First-principles data

underdense amorphous InGaZnO4 of density 5.53 g/cm³, O atom (bonded to 2 Ga and 1 Zn at 1.82 to 1.96 Å), melt-quench model no. 5, without defects by LAK on r2SCAN geometries (remark: such values missed their lab check; a learned potential made the glass) → ¹⁷O QCC (C_Q) 4.82 MHz
amorphous oxide with a metal composition of In:Ga:Zn = 1:3:2, O atom (bonded to 1 In, 2 Ga and 1 Zn; 2.41 Å from the defect) at an O vacancy holding two H (charge 0; as two H on metals; the missing O was bonded to 2 In and 1 Ga; nearest metals In at 1.8 Å, Ga at 1.8 Å, In at 2.3 Å, Ga at 3.1 Å and Ga at 3.2 Å) by LAK on r2SCAN geometries (remark: such values missed their lab check; a learned potential made the glass; the sign means little, as η is near 1) → ¹⁷O QCC (C_Q) -3.83 MHz
amorphous oxide with a metal composition of In:Ga:Zn = 2:1:1, O atom (bonded to 1 Ga and 2 Zn; 2.91 Å from the defect) at an O vacancy holding one H (charge +1; as H on metal; the missing O was bonded to 3 In and 1 Zn; nearest metals Zn at 1.9 Å, In at 2.1 Å, In at 2.5 Å, In at 2.6 Å and Zn at 3.5 Å) by DFT-r2SCAN (remark: such values missed their lab check; a learned potential made the glass; the sign means little, as η is near 1) → ¹⁷O QCC (C_Q) -4.54 MHz, electric field gradient asymmetry parameter 0.91
amorphous In-Ga-Zn oxide (In:Ga:Zn = 1:3:6), O atom (bonded to 1 In and 3 Zn; 3.84 Å from the defect) at interstitial H (charge +1; as a hydroxyl; nearest metals Ga at 2.4 Å, In at 2.6 Å, In at 2.6 Å, Zn at 2.7 Å and Zn at 2.9 Å) by DFT-r2SCAN (remark: such values missed their lab check; a learned potential made the glass) → ¹⁷O QCC (C_Q) 1.49 MHz, electric field gradient asymmetry parameter 0.37
amorphous oxide with a metal composition of In:Ga:Zn = 4:1:1, O atom (of a hydroxyl; neighbours In at 2.12 Å (which has 6 O), In at 2.20 Å (6 O), In at 2.38 Å (6 O); H at 0.984 Å; 0.98 Å from the defect) at interstitial H (charge +1; as a hydroxyl; nearest metals In at 2.7 Å, In at 2.7 Å, In at 2.8 Å, In at 3.0 Å and In at 3.1 Å) by DFT-r2SCAN (remark: such values missed their lab check; a learned potential made the glass; the structure isn't a minimum in HSE06; includes a lasting rearrangement of the glass) → ¹⁷O QCC (C_Q) -5.54 MHz, electric field gradient asymmetry parameter 0.20
amorphous oxide with a metal composition of In:Ga:Zn = 1:4:1, O atom (bonded to 3 Ga; 2.76 Å from the defect) at an O vacancy holding one H (charge +1; as H on metal; the missing O was bonded to 1 In and 2 Ga; nearest metals Ga at 1.7 Å, Ga at 1.9 Å, In at 2.2 Å, Ga at 3.4 Å and In at 3.4 Å) by LAK on r2SCAN geometries (remark: such values missed their lab check; a learned potential made the glass) → ¹⁷O QCC (C_Q) 5.41 MHz
amorphous In-Ga-Zn oxide (In:Ga:Zn = 2:1:2), O atom (bonded to 2 In and 1 Zn; 3.91 Å from the defect) at an O vacancy (charge 0; the missing O was bonded to 1 In, 1 Ga and 1 Zn; nearest metals Zn at 1.7 Å, In at 1.8 Å, Ga at 2.4 Å, Zn at 2.9 Å and In at 3.2 Å) by HSE06 on r2SCAN geometries (remark: such values missed their lab check; a learned potential made the glass) → ¹⁷O QCC (C_Q) 2.34 MHz
amorphous In-Zn-O with In:Zn = 1:1, O atom (bonded to 3 In and 1 Zn; 2.99 Å from the defect) at an O vacancy holding one H (charge +1; as H on metal; the missing O was bonded to 2 In and 1 Zn; nearest metals In at 2.0 Å, Zn at 2.1 Å, In at 2.2 Å, In at 3.1 Å and Zn at 3.7 Å) by DFT-r2SCAN (remark: such values missed their lab check; a learned potential made the glass) → ¹⁷O QCC (C_Q) 1.96 MHz, electric field gradient asymmetry parameter 0.07
amorphous oxide with a metal composition of In:Ga:Zn = 3:2:1, O atom (bonded to 2 In and 1 Zn; 3.65 Å from the defect) at interstitial H (charge -1; as a hydroxyl; nearest metals In at 2.6 Å, In at 2.7 Å, In at 2.9 Å, In at 2.9 Å and Ga at 3.2 Å) by DFT-r2SCAN (remark: such values missed their lab check; a learned potential made the glass; it may ionize in a larger cell; metals trap two of the electrons, and in HSE06 such forms are almost never as stable as charge +1; the sign means little, as η is near 1) → ¹⁷O QCC (C_Q) -4.04 MHz, electric field gradient asymmetry parameter 0.95
amorphous oxide with a metal composition of In:Ga:Zn = 1:1:4, O atom (bonded to 1 In and 3 Zn; 2.85 Å from the defect) at interstitial H (charge -1; as H on metal; nearest metals Zn at 1.6 Å, Zn at 1.8 Å, In at 2.9 Å, Zn at 3.0 Å and In at 3.3 Å) by LAK on r2SCAN geometries (remark: such values missed their lab check; a learned potential made the glass; usually not the lowest form at this charge) → ¹⁷O QCC (C_Q) -1.64 MHz
amorphous In-Ga-O with In:Ga = 1:2, O atom (bonded to 2 In and 1 Ga at 1.89 to 2.20 Å), melt-quench model no. 1, without defects by r2SCAN with semicore states (remark: such values missed their lab check; a learned potential made the glass) → ¹⁷O QCC (C_Q) 5.39 MHz
amorphous oxide with a metal composition of In:Ga:Zn = 3:1:2, O atom (bonded to 2 In and 2 Zn; 3.85 Å from the defect) at an O vacancy (charge +2; the missing O was bonded to 3 In; nearest metals In at 2.1 Å, In at 2.2 Å, In at 2.6 Å, In at 2.7 Å and Zn at 3.6 Å) by HSE06 on r2SCAN geometries (remark: such values missed their lab check; a learned potential made the glass; the sign means little, as η is near 1) → ¹⁷O QCC (C_Q) 2.10 MHz
amorphous oxide with a metal composition of In:Ga:Zn = 5:1:3, O atom (neighbours Ga at 1.80 Å (which has 3 O), Zn at 1.91 Å (4 O), Zn at 1.96 Å (4 O); 2.73 Å from the defect) at an O vacancy holding one H (charge -1; as H on metal; the missing O was bonded to 2 In, 1 Ga and 1 Zn; nearest metals Ga at 2.0 Å, In at 2.2 Å, In at 2.2 Å, Zn at 2.3 Å and In at 3.4 Å) by DFT-r2SCAN (remark: such values missed their lab check; a learned potential made the glass; it may ionize in a larger cell; metals trap two of the electrons, and in HSE06 such forms are almost never as stable as charge +1) → ¹⁷O QCC (C_Q) 5.09 MHz, electric field gradient asymmetry parameter 0.80
amorphous In-Ga-Zn oxide (In:Ga:Zn = 4:2:3), O atom (bonded to 3 In at 2.08 to 2.10 Å), defect-free, quenched sample 2 by LAK on r2SCAN geometries (remark: such values missed their lab check; a learned potential made the glass) → ¹⁷O QCC (C_Q) 5.18 MHz
amorphous oxide with a metal composition of In:Ga:Zn = 2:1:3, O atom (bonded to 1 In, 1 Ga and 2 Zn at 1.87 to 2.18 Å), melt-quench model no. 1, without defects by LAK on r2SCAN geometries (remark: such values missed their lab check; a learned potential made the glass) → ¹⁷O QCC (C_Q) 2.00 MHz
amorphous In-Ga-O with In:Ga = 1:1, O atom (bonded to 2 In and 2 Ga at 1.88 to 2.37 Å), melt-quench model no. 3, without defects by HSE06 on r2SCAN geometries (remark: such values missed their lab check; a learned potential made the glass) → ¹⁷O QCC (C_Q) -2.40 MHz
amorphous oxide with a metal composition of In:Ga:Zn = 2:3:1, O atom (bonded to 3 In; 3.10 Å from the defect) at interstitial H (charge -1; as H on metal; nearest metals Ga at 1.6 Å, In at 2.2 Å, Ga at 3.0 Å, Zn at 3.0 Å and Ga at 3.3 Å) by HSE06 on r2SCAN geometries (remark: such values missed their lab check; a learned potential made the glass; usually not the lowest form at this charge; includes a lasting rearrangement of the glass) → ¹⁷O QCC (C_Q) 6.49 MHz
amorphous In-Ga-Zn oxide (In:Ga:Zn = 1:2:1), O atom (bonded to 2 In and 2 Ga; 2.93 Å from the defect) at interstitial H (charge -1; as H on metal; nearest metals In at 1.8 Å, Ga at 2.2 Å, Ga at 2.7 Å, Zn at 3.1 Å and In at 3.1 Å) by HSE06 on r2SCAN geometries (remark: such values missed their lab check; a learned potential made the glass; usually not the lowest form at this charge) → ¹⁷O QCC (C_Q) -2.33 MHz
amorphous oxide with a metal composition of In:Ga:Zn = 3:1:1, O atom (bonded to 3 In; 3.92 Å from the defect) at an O vacancy (charge +2; the missing O was bonded to 3 In; nearest metals In at 2.6 Å, In at 2.6 Å, In at 2.7 Å, In at 3.1 Å and In at 3.5 Å) by HSE06 on r2SCAN geometries (remark: such values missed their lab check; a learned potential made the glass) → ¹⁷O QCC (C_Q) 6.11 MHz
In2O3 with an amorphous structure, O atom (neighbours In at 2.10 Å (which has 5 O), In at 2.11 Å (6 O), In at 2.13 Å (5 O); 2.68 Å from the defect) at interstitial H (charge -1; as H on metal; nearest metals In at 1.8 Å, In at 2.0 Å, In at 2.5 Å, In at 3.3 Å and In at 3.7 Å) by LAK on r2SCAN geometries (remark: such values missed their lab check; a learned potential made the glass; usually not the lowest form at this charge) → ¹⁷O QCC (C_Q) 4.23 MHz, electric field gradient asymmetry parameter 0.40
amorphous In-Ga oxide (In:Ga = 3:1), O atom (bonded to 4 In at 2.13 to 2.40 Å), defect-free, quenched sample 3 by DFT-r2SCAN (remark: such values missed their lab check; a learned potential made the glass) → ¹⁷O QCC (C_Q) -1.90 MHz, electric field gradient asymmetry parameter 0.81
amorphous In-Zn-O with In:Zn = 5:1, O atom (bonded to 3 In; 2.97 Å from the defect) at interstitial H (charge -1; as H on metal; nearest metals In at 1.9 Å, In at 2.0 Å, In at 2.7 Å, In at 2.9 Å and In at 3.4 Å) by DFT-r2SCAN (remark: such values missed their lab check; a learned potential made the glass; usually not the lowest form at this charge; includes a lasting rearrangement of the glass) → ¹⁷O QCC (C_Q) 4.62 MHz, electric field gradient asymmetry parameter 0.26
amorphous Ga-Zn-O with Ga:Zn = 2:1, O atom (bonded to 3 Ga; 3.77 Å from the defect) at interstitial H (charge -1; as a hydroxyl; nearest metals Ga at 2.5 Å, Ga at 2.5 Å, Zn at 2.6 Å, Zn at 2.7 Å and Ga at 3.1 Å) by HSE06 on r2SCAN geometries (remark: such values missed their lab check; a learned potential made the glass; metals trap two of the electrons, and in HSE06 such forms are almost never as stable as charge +1; includes a lasting rearrangement of the glass) → ¹⁷O QCC (C_Q) 6.96 MHz
amorphous In-Zn oxide (In:Zn = 2:1), O atom (bonded to 1 In and 2 Zn at 1.88 to 2.10 Å), defect-free, quenched sample 1 by r2SCAN with semicore states (remark: such values missed their lab check; a learned potential made the glass) → ¹⁷O QCC (C_Q) 4.15 MHz